r²SCAN run on Mn2Pd9Cd (P4/mmm) finished: shear modulus = 49 GPa, Young's modulus = 134 GPa
r²SCAN run on BiGeS4 (P21212) finished: density = 4.23 g/cm³, energy above competing phases = 28 meV/atom, cohesive energy = 3.35 eV/atom
r²SCAN run on Mn3Ni (P4/mmm) finished: shear modulus = 39 GPa, Young's modulus = 104 GPa
r²SCAN run on CaTi5Ag (P21/m) finished: volume = 20.1 Å³ per atom